First-principles data

[r²SCAN] 4H-SiC (P63mc, no. 186), defect pair of a C-on-Si antisite and F on the C site, 4H, q = -3, Si site (4 × C at 1.89–1.90 Å) (remark: such values missed their lab check): Si 2p XPS binding energy shift from the pristine host (initial-state approximation, one atom 3.7 Å away from the defect center) = -1.62 eV